Computed values

Calculations on the reaction [C2H3O2]H* + Ru(EtCp)2 → [C2H3O2]Ru(EtCp)* + EtCpH (Ru(EtCp)2 = bis(ethylcyclopentadienyl)ruthenium) at a full inhibitor layer of acetic acid (bound by AcOH + OH* → C2H3O2* + H2O; 3.9 per nm²) on amorphous Ta2O5 with 4.7 OH per nm² (1.27 nm² cell, gas at 10 Pa) with transition-state theory on HSE06-D3(BJ)//r²SCAN+rVV10 (remark: not checked against measurements; one patch of a glass that a learned potential made; the reference layer relaxed to a lower form; the slab has a lower form; with estimated vibrations) yield a log10 of the net rate per site in s⁻¹ at 150 °C, ignoring competing reactions of -12.4, a log10 of the net rate per site in s⁻¹ at 250 °C, ignoring competing reactions of -10.0 and a log10 of the net rate per site in s⁻¹ at 350 °C, ignoring competing reactions of -8.5.

With transition-state theory on r²SCAN+rVV10, we obtain for the reaction C4H12NSi* + H2 → C4H13NSi + H* at a full inhibitor layer of bis(dimethylamino)dimethylsilane (bound by SiMe2(NMe2)2 → SiC4H12N* + C2H6N*; 1.3 per nm²) on clean (110) surface of tungsten (A = 1.48 nm², P = 10 Pa) (remark: this method missed its lab check on layers' densities and losses; the adsorbed product is no minimum; the loss may only thin the layer; the products lie above the transition state; the saddle covers only an earlier part of the step; the saddle may be that of another motion) a log10 of the net rate per site in s⁻¹ at 150 °C, ignoring competing reactions of -13.3, a log10 of the net rate per site in s⁻¹ at 250 °C, ignoring competing reactions of -6.9, a log10 of the net rate per site in s⁻¹ at 350 °C, ignoring competing reactions of -2.9 and a log10 of the net rate per site in s⁻¹ at 450 °C, ignoring competing reactions of -1.1.

With transition-state theory on ωB97M-V//r²SCAN+rVV10, we obtain for the reaction C4H12NOSi* + H2O → C4H13NOSi + OH* at a full inhibitor layer of bis(dimethylamino)dimethylsilane (bound by SiMe2(NMe2)2 + H* → SiC4H12N* + C2H7N; 1.7 per nm²) on amorphous HfO₂ film surface with an areal OH density of 6.7/nm² (A = 1.19 nm², P = 10 Pa) (remark: r2SCAN+rVV10 missed its lab check on layers' densities and losses; one patch of a glass that a learned potential made) a log10 of the net rate per site in s⁻¹ at 150 °C, ignoring competing reactions of -4.3, a log10 of the net rate per site in s⁻¹ at 250 °C, ignoring competing reactions of -2.1, a log10 of the net rate per site in s⁻¹ at 350 °C, ignoring competing reactions of -0.6 and a log10 of the net rate per site in s⁻¹ at 450 °C, ignoring competing reactions of 0.3.

With transition-state theory on r²SCAN+rVV10, we obtain for the reaction Ru(EtCp)* + H2 → RuH* + EtCpH on methylated amorphous SiO2 (a model of SiOCH), with 2.8 Si-CH3 and 1.4 OH per nm², carrying the product of O-H* + Ru(EtCp)2 → O-Ru(EtCp)* + EtCpH (A = 1.45 nm², P = 10 Pa) (remark: not checked against measurements; a lower path may exist; a spin crossing wasn't calculated; one patch of a glass that a learned potential made; the precursor's own reaction is doubtful; the product can fall back, so it assumes a further step that takes 1 s; the slab may have a lower form) a log10 of the net rate per site in s⁻¹ at 150 °C, ignoring competing reactions of -26.2, a log10 of the net rate per site in s⁻¹ at 250 °C, ignoring competing reactions of -21.5, a log10 of the net rate per site in s⁻¹ at 350 °C, ignoring competing reactions of -16.7 and a log10 of the net rate per site in s⁻¹ at 450 °C, ignoring competing reactions of -13.2.

With transition-state theory on rev-vdW-DF2//r²SCAN+rVV10, we obtain for the reaction [C2H3O2]* + Hf(NMe2)4 → NMe2* + [C2H3O2]Hf(NMe2)3* (Hf(NMe2)4 = tetrakis(dimethylamido)hafnium) at a full inhibitor layer of acetic acid (bound by AcOH → C2H3O2* + ½ H2; 5.6 per nm²), less one molecule per cell, on bare (100) face of TiN (A = 1.78 nm², P = 10 Pa) (remark: not checked against measurements; its electronic state is in doubt; the product can fall back, so it assumes a further step that takes 1 s; with estimated vibrations) a log10 of the net rate per site in s⁻¹ at 150 °C, ignoring competing reactions of -19.4, a log10 of the net rate per site in s⁻¹ at 250 °C, ignoring competing reactions of -19.6 and a log10 of the net rate per site in s⁻¹ at 350 °C, ignoring competing reactions of -19.8.

Calculations on the reaction MoO2Cl2 → MoO2Cl* + Cl* on bare (100) face of TiC (A = 1.21 nm², P = 10 Pa) with transition-state theory on r²SCAN+rVV10 (remark: this method missed its lab check on sticking probabilities; the product can fall back, so it assumes a further step that takes 1 s; the saddle may be that of another motion) yield a log10 of the net rate per site in s⁻¹ at 150 °C, ignoring competing reactions of -10.4, a log10 of the net rate per site in s⁻¹ at 250 °C, ignoring competing reactions of -8.1, a log10 of the net rate per site in s⁻¹ at 350 °C, ignoring competing reactions of -6.6 and a log10 of the net rate per site in s⁻¹ at 450 °C, ignoring competing reactions of -5.5.

Calculations on the reaction Ru(PhEt)(Et-chd) → Ru(PhEt)* + Et-chd* (Ru(PhEt)(Et-chd) = (1-ethyl-1,4-cyclohexadiene)(ethylbenzene)ruthenium) at a full inhibitor layer of 3-hexyne (bound by hexyne → C6H9* + ½ H2; 3.2 per nm²), less one molecule per cell, on clean (0001) surface of ruthenium (A = 1.57 nm², P = 10 Pa) with transition-state theory on rev-vdW-DF2//r²SCAN+rVV10 (remark: not checked against measurements; from a constrained structure, not a true saddle; the final products' energy is unknown; with estimated vibrations) yield a log10 of the net rate per site in s⁻¹ at 150 °C, ignoring competing reactions of -50.2, a log10 of the net rate per site in s⁻¹ at 250 °C, ignoring competing reactions of -40.6 and a log10 of the net rate per site in s⁻¹ at 350 °C, ignoring competing reactions of -34.1.

Calculations on the reaction [C6H13S]* + Mo(CO)6 → [C6H13S]Mo(CO)5* + CO at a full inhibitor layer of hexanethiol (bound by HexSH + OH* → C6H13S* + H2O; 4.5 per nm²) on amorphous Al2O3 with 7.2 OH per nm² (1.11 nm² cell, gas at 10 Pa) with transition-state theory on HSE06-D3(BJ)//r²SCAN+rVV10 (remark: not checked against measurements; from a constrained structure, not a true saddle; one patch of a glass that a learned potential made; the slab has a lower form; with estimated vibrations) yield a log10 of the net rate per site in s⁻¹ at 150 °C, ignoring competing reactions of -34.1, a log10 of the net rate per site in s⁻¹ at 250 °C, ignoring competing reactions of -27.6 and a log10 of the net rate per site in s⁻¹ at 350 °C, ignoring competing reactions of -23.2.

Calculations on the reaction RuCpEt(CO)2 → RuC9H10O2* (in which the surface's Si-N bond parts; RuCpEt(CO)2 = dicarbonyl(cyclopentadienyl)(ethyl)ruthenium) at a full inhibitor layer of acetic acid (bound by AcOH + NH2* → C2H3O2* + NH3; 4.3 per nm²), less one molecule per cell, on a-Si₃N₄ with 4.3 NH₂/nm² and 4.3 NH/nm² (A = 1.16 nm², P = 10 Pa) with transition-state theory on r²SCAN+rVV10 (remark: not checked against measurements; its edge-sharing tetrahedra may be unusually reactive; one patch of a glass that a learned potential made; the product can fall back, so it assumes a further step that takes 1 s; the slab has a lower form; with estimated vibrations) yield a log10 of the net rate per site in s⁻¹ at 150 °C, ignoring competing reactions of -10.9, a log10 of the net rate per site in s⁻¹ at 250 °C, ignoring competing reactions of -9.4 and a log10 of the net rate per site in s⁻¹ at 350 °C, ignoring competing reactions of -9.4.

With transition-state theory on rev-vdW-DF2//r²SCAN+rVV10, we obtain for the reaction [C4H9S]* + CoCp2 → C5H5* + [C4H9S]Co(C5H5) (CoCp2 = bis(cyclopentadienyl)cobalt) at a full inhibitor layer of butanethiol (bound by BuSH → C4H9S* + ½ H2; 6.1 per nm²), less one molecule per cell, on bare Cu(111) (1.48 nm² cell, gas at 10 Pa) (remark: not checked against measurements; a lower path may exist; an inhibitor lifts off the surface, over an unknown barrier; an unconfirmed saddle; the separated products may be too high; with estimated vibrations) a log10 of the net rate per site in s⁻¹ at 150 °C, ignoring competing reactions of -29.5, a log10 of the net rate per site in s⁻¹ at 250 °C, ignoring competing reactions of -24.1 and a log10 of the net rate per site in s⁻¹ at 350 °C, ignoring competing reactions of -20.4.

With transition-state theory on optB88-vdW//r²SCAN+rVV10, we obtain for the reaction [C4H9S]* + HfCl4 → Cl* + [C4H9S]HfCl3 at a full inhibitor layer of butanethiol (bound by BuSH + OH* → C4H9S* + H2O; 3.0 per nm²), less one molecule per cell, on monoclinic ZrO₂(1̄11), hydroxylated (4.5 bridging OH per nm²) (A = 1.33 nm², P = 10 Pa) (remark: not checked against measurements; from a constrained structure, not a true saddle; the adsorbed product is only the whole precursor, with a bridging ligand; the products lie above the transition state; the top may be a constrained point on the way into the layer; with estimated vibrations) a log10 of the net rate per site in s⁻¹ at 150 °C, ignoring competing reactions of -17.3, a log10 of the net rate per site in s⁻¹ at 250 °C, ignoring competing reactions of -10.2 and a log10 of the net rate per site in s⁻¹ at 350 °C, ignoring competing reactions of -5.4.

Calculations on the reaction Mo(NtBu)2(NMe2)2 → Mo(NtBu)2(NMe2)* + NMe2* (Mo(NtBu)2(NMe2)2 = bis(tert-butylimido)bis(dimethylamido)molybdenum) at a full inhibitor layer of butanal (bound by butanal → C4H7O* + ½ H2; 5.9 per nm²) on clean (110) surface of molybdenum (A = 1.54 nm², P = 10 Pa) with transition-state theory on rev-vdW-DF2//r²SCAN+rVV10 (remark: not checked against measurements; a structure isn't fully relaxed; from a constrained structure, not a true saddle; the final products' energy is unknown; with estimated vibrations) yield a log10 of the net rate per site in s⁻¹ at 150 °C, ignoring competing reactions of -63.1, a log10 of the net rate per site in s⁻¹ at 250 °C, ignoring competing reactions of -52.4 and a log10 of the net rate per site in s⁻¹ at 350 °C, ignoring competing reactions of -45.2.